Computed values

With r2SCAN+D3(BJ)-ATM, we obtain for a sheet of rhombohedral Pt3Se4S2 (No. 146) (thickness of 2 layers) (remark: doubtful) an ionization potential of 5.18 eV. Calculations on orthorhombic NiPdCoMn(1 1 0) surface (No. 25) (film thickness 4.3 Å) with SevenNet-0 (machine-learned potential) yield a specific surface energy of 1.18 J m⁻².